Computed values

TiO2 (brookite, 5 Ge in place of Ti per 8 f.u. cell) (one special quasirandom structure, stress-free, space group P1) was studied in r2SCAN+rVV10 (remark: not checked against measurements; the brookite cell's phonons weren't tested), where its mean bond length of Ge equals 1.892 Å, its effective coordination number of Ge equals 6, its mean bond length of Ti equals 1.942 Å and its effective coordination number of Ti equals 5.9.
anatase TiO2:Ge (3 Ge_Ti per 8 f.u.) (one special quasirandom structure, stress-free, space group P2) was studied in r2SCAN+rVV10 (remark: not checked against measurements), where its mean bond length of Ge equals 1.893 Å, its shortest bond of Ge equals 1.877 Å, its effective coordination number of Ge equals 6, its largest displacement of Ge from its ideal site equals 0.05 Å, its mean bond length of Ti equals 1.943 Å and its shortest bond of Ti equals 1.910 Å.